With LAK on r2SCAN geometries, we obtain for an O atom (bonded to 3 In and 1 Zn at 1.94 to 2.55 Å) in non-crystalline In-Zn oxide of metal composition In:Zn = 1:5 (defect-free quenched configuration #3) (remark: such values missed their lab check; a learned potential made the glass) a ¹⁷O quadrupole coupling constant (C_Q) of 3.02 MHz.
With HSE06 on r2SCAN geometries, we obtain for an O atom (neighbours In at 2.19 Å (which has 5 O), In at 2.25 Å (5 O), In at 2.29 Å (5 O), In at 2.32 Å (6 O); 1.68 Å from the defect) at an O vacancy (charge +2; the missing O was bonded to 4 In; nearest metals In at 2.0 Å, In at 2.3 Å, In at 2.5 Å, In at 2.6 Å and In at 3.1 Å) in amorphous mixed oxide of indium, gallium and zinc in the atomic proportions 4:1:1 (remark: such values missed their lab check; a learned potential made the glass; includes a lasting rearrangement of the glass) a ¹⁷O quadrupole coupling constant (C_Q) of -1.06 MHz and a quadrupole asymmetry parameter η of 0.54.